* α-cristobalite SiO2(101) with 4.9 single silanols per nm², reaction O-MoOCl3* + NH3 → O-MoOCl2(NH2)* + HCl (co-reactant's ligand exchange; following O-H* + MoOCl4 → O-MoOCl3* + HCl; the grafted Mo is bonded to one O of the surface), 1.63 nm² cell: ωB97M-V//r2SCAN+rVV10 (remark: r2SCAN+rVV10 missed its lab check on barriers; no saddle was found) activation barrier from the adsorbed state 1.68 eV
* Si(111) surface with each topmost Si atom bonded to one H atom, etch step (*Si)2Si(OH)2 + H2O(g) → (*Si)Si(OH)3 + *SiH (H2O breaking the Si-Si back bond; once the site has reacted with 1 H2O), 1.15 nm² cell: HSE06-D3(BJ)//r2SCAN+rVV10 with a CCSD(T) cluster correction (remark: r2SCAN+rVV10 missed its lab check on barriers) energy barrier from the adsorbed reactants to the transition state 1.46 eV, relative TS energy (separated reactants = 0) 1.04 eV, E<sub>a</sub> (reverse) 1.76 eV